Simulation summary

LDA gives a neutral P(N) center in Ga2AlN2P [No. 44] (30-atom supercell, referenced to the pure elements) (remark: doubtful: it includes the strain energy of another functional's geometry) a formation enthalpy of 1.42 eV.
MACE-MPA-0 (machine-learned potential) predicts that a neutral Mo(Al) center (14-fold site) in V2Mo2Al3 [No. 166] (28-atom supercell, referenced to the pure elements) has a formation enthalpy of 0.17 eV.
PET-OMAD-S (machine-learned potential) gives a neutral v(Pt) center (9-fold site) in Pt3Sn2 [No. 63] (Pt-rich case, periodic cell with 30 atoms) a formation enthalpy of 0.90 eV.
SevenNet-0 (machine-learned potential) predicts that a neutral Nb(Al) center (next to 8 Al, 2 Mo and 2 Ta) in TaNbMoAl9 [No. 8] (36-atom supercell, referenced to the pure elements) has a formation enthalpy of -0.16 eV.
HSE06 predicts that a neutral Va(V) center in Nb6VPt [No. 139] (32-atom supercell, referenced to the pure elements) (remark: doubtful: it includes the strain energy of another functional's geometry) has a formation enthalpy of 2.00 eV.
r²SCAN-L predicts that a neutral Te(Pb) center (site 2 of 3) in Pb3CdSn3Te7 [No. 1] (28-atom supercell, referenced to the pure elements) (remark: doubtful: it includes the strain energy of another functional's geometry) has a formation enthalpy of 1.54 eV.
GGA-PBEsol predicts that a neutral H(i) center in Mg3MnN3 [No. 147] (42-atom supercell, referenced to the pure elements) has a formation enthalpy of 0.37 eV.
HSE06 gives a neutral v(O) center (site 2 of 4) in MgHfTi2O7 [No. 5] (33-atom supercell, referenced to the pure elements) a formation enthalpy of 6.23 eV.